First-principles data

| formula | space group | functional | remark | result |
|---|---|---|---|---|
| A15 Nb₃Au | - | MS-PBEl | - | near-Fermi-level density of states (DOS, window half-width ≈ 0.4 eV) 1.147 states/eV per atom |
| FrK₄Br₅ | Immm | DFT (PBEsol) | without LO-TO splitting | highest Γ-point phonon frequency 138 cm⁻¹ |